Computed values

Tl segregated at the Σ7 (321)[$\bar{1}$11] symmetric tilt grain boundary in fcc Au, replacing the least crowded gold atom, one solute atom for every 0.95 nm² | DFT-r2SCAN (remark: this method missed its lab check) | E$_{seg}$ relative to a substitutional site in bulk Au (negative if bound): -0.49 eV